Computed values

LC-ωPBE-D3(BJ)/SMD//B3LYP-D4 predicts that OH⁻-induced Si–H bond rupture in SiH2(SiH3)-H (a molecular model of silicon) in aqueous media (3 added explicit waters, c(etchant) = 1 mol/L, along the associative path) (remark: this method missed its lab check) has a relative Gibbs energy of the pre-reactive complex (25 °C, separated reactants as zero) of 29.4 kJ mol⁻¹, a Gibbs free energy of the first transition state (Si-O bond formation) relative to the separated reactants at 25 °C of 55.9 kJ mol⁻¹, a Gibbs energy change from the separated reactants to the first intermediate (adduct) at 25 °C of 45.2 kJ mol⁻¹, a Gibbs free energy change ΔG on going from the separated reactants to the second TS (Si–H scission) at 25 °C of 72.2 kJ mol⁻¹, a relative Gibbs energy ΔG of INT2 (bond cleaved, incoming group bound to the central atom, 25 °C, separated reactants as zero) of 58.4 kJ mol⁻¹ and a free energy of the product complex with respect to the isolated reactants at 25 °C of -54.3 kJ mol⁻¹.

PBE0-D3(BJ)/SMD//B3LYP-D4 gives aqueous Ta–N bond scission via acid hydrolysis with H3O⁺ in a TaO(OH)2-NHTaO(OH)2 cluster representing the oxidized surface of tantalum nitride (explicit solvation by 3 extra waters, 1 molar etchant, hydrolytic mechanism) (remark: this method missed its lab check; includes the metal's uptake of water; the metal may hold too few waters; forms with a further bridge, which can be much lower, were left out) a relative Gibbs energy of the pre-reactive complex (25 °C, separated reactants as zero) of -83.4 kJ mol⁻¹, a Gibbs free energy of activation for Ta–N bond cleavage at 25 °C relative to the separated reactants of -44.2 kJ mol⁻¹ and a free energy of the product complex with respect to the isolated reactants at 25 °C of -110.9 kJ mol⁻¹.

ωB97M-V/SMD//B3LYP-D4 predicts that aqueous Si–Si hydrolysis of the silicon model cluster SiH2(OH)–SiH2SiH3 (direct pathway with no adduct intermediate, in pure water, 3 extra water molecules treated explicitly) (remark: this method missed its lab check) has a relative Gibbs energy of the pre-reactive complex (25 °C, separated reactants as zero) of 15.3 kJ mol⁻¹, a Gibbs free energy of TS1 (Si–O formation, Si–Si cleavage and H transfer) relative to the separated reactants at 25 °C of 91.0 kJ mol⁻¹, a relative Gibbs energy ΔG of the intermediate (bond cleaved, incoming group bound to the central atom, 25 °C, separated reactants as zero) of 68.0 kJ mol⁻¹, a ΔG(TS2, 2 H transfers) vs. separated reactants at 25 °C of 73.2 kJ mol⁻¹ and a free energy of the product complex with respect to the isolated reactants at 25 °C of -86.8 kJ mol⁻¹.

ωB97M-V/SMD//B3LYP-D4 gives attack by H2O2, with retention of its O–O bond, that ruptures the V–O bond of a VO(OH)2-OVO(OH)2 cluster representing V2O5 in aqueous medium (plus 3 explicit H2O, etchant conc. 1 M, route beginning with attachment of the incoming group to the metal) (remark: this method missed its lab check; includes the metal's uptake of water; the metal may hold too few waters; forms with a further bridge, which can be much lower, were left out) a relative Gibbs energy of the pre-reactive complex (25 °C, separated reactants as zero) of 33.1 kJ mol⁻¹, a Gibbs free energy of the first transition state (V-O bond formation) relative to the separated reactants at 25 °C of 47.9 kJ mol⁻¹, a Gibbs free energy of the first intermediate (bond intact, new non-water ligand on the metal) relative to the separated reactants at 25 °C of 38.7 kJ mol⁻¹, a Gibbs free energy of the second intermediate (bond intact, new non-water ligand on the metal) relative to the separated reactants at 25 °C of 25.1 kJ mol⁻¹, a G_rel of TS3 (V–O formation + H transfer, 25 °C, zero at isolated reactants) of 41.8 kJ mol⁻¹ and a Gibbs free energy of the third intermediate (bond intact, new non-water ligand on the metal) relative to the separated reactants at 25 °C of -1.2 kJ mol⁻¹.

r2SCAN-D4/SMD//B3LYP-D4 gives the rupture of the silicon-silicon dimer bond of SiH-Si by the aqueous HF2⁻ anion in a model silicon cluster (a nine-atom cage taken from Si(100) and passivated with hydrogen) (3 added explicit waters, c(etchant) = 1 mol/L, along the associative path) (remark: this method missed its lab check) a relative Gibbs energy of the pre-reactive complex (25 °C, separated reactants as zero) of 28.6 kJ mol⁻¹, a Gibbs free energy of the first transition state (Si-F bond formation) relative to the separated reactants at 25 °C of 73.0 kJ mol⁻¹, a Gibbs energy change from the separated reactants to the first intermediate (adduct) at 25 °C of 62.5 kJ mol⁻¹, a relative Gibbs energy ΔG of INT2 (bond cleaved, incoming group bound to the central atom, 25 °C, separated reactants as zero) of 68.6 kJ mol⁻¹, a Gibbs free energy change at 25 °C from the isolated reactants to the third transition state (transfer of hydrogen) of 69.9 kJ mol⁻¹ and a free energy of the product complex with respect to the isolated reactants at 25 °C of -46.4 kJ mol⁻¹.

LC-ωPBE-D3(BJ)/SMD//B3LYP-D4 predicts that the silicon nitride wet-etch step in which aqueous HF with H3PO4 breaks the Si-N bond of the model cluster Si(NH2)3-N(SiH3)2 (3 additional explicit water molecules, 1 M preassociated etchant, associative pathway) (remark: this method missed its lab check) has a relative Gibbs energy of the pre-reactive complex (25 °C, separated reactants as zero) of -9.6 kJ mol⁻¹, a Gibbs free energy of the first transition state (Si-F bond formation) relative to the separated reactants at 25 °C of 1.1 kJ mol⁻¹, a Gibbs energy change from the separated reactants to the first intermediate (adduct) at 25 °C of -56.1 kJ mol⁻¹, a Gibbs free energy of the second intermediate (adduct) relative to the separated reactants at 25 °C of -76.9 kJ mol⁻¹, a Gibbs energy ΔG at 25 °C of the third TS referenced to the separated reactants (Si–O bond formation accompanied by 2 hydrogen transfers) of -34.2 kJ mol⁻¹ and a relative Gibbs energy of intermediate 3 (adduct, 25 °C, separated reactants = 0) of -142.0 kJ mol⁻¹.

PBE0-D3(BJ)/SMD//B3LYP-D4 gives HF2⁻-induced Si–H bond rupture in SiH(SiH3)2-H (a molecular model of silicon) in aqueous media (3 added explicit waters, c(etchant) = 1 mol/L, along the associative path) (remark: this method missed its lab check) a relative Gibbs energy of the pre-reactive complex (25 °C, separated reactants as zero) of 31.2 kJ mol⁻¹, a G_rel of the 1st TS (Si–F formation with 2-fold H transfer, 25 °C, separated reactants as reference) of 72.0 kJ mol⁻¹, a relative Gibbs energy of the intermediate adduct (25 °C, separated reactants taken as zero) of 66.3 kJ mol⁻¹, a G_rel of the second TS (Si–H bond rupture with H transfer, 25 °C, zero at the isolated reactants) of 77.2 kJ mol⁻¹ and a free energy of the product complex with respect to the isolated reactants at 25 °C of -21.7 kJ mol⁻¹.

LC-ωPBE-D3(BJ)/SMD//B3LYP-D4 gives the aqueous cleavage of the Si-O bond of Si(CH3)(OH)2-OSiH3 (a cluster model of a low-k organosilicate) by OH⁻ with N(CH3)4⁺ (3 further explicit waters, etchant at 1 mol/L, its parts already together, associative path) (remark: this method missed its lab check) a relative Gibbs energy of the pre-reactive complex (25 °C, separated reactants as zero) of -16.4 kJ mol⁻¹, a Gibbs free energy of the first transition state (Si-O bond formation) relative to the separated reactants at 25 °C of 50.0 kJ mol⁻¹, a relative Gibbs energy of the intermediate adduct (25 °C, separated reactants taken as zero) of 30.8 kJ mol⁻¹, a Gibbs free energy change ΔG on going from the separated reactants to the second TS (Si–O scission) at 25 °C of 34.1 kJ mol⁻¹ and a free energy of the product complex with respect to the isolated reactants at 25 °C of -23.2 kJ mol⁻¹.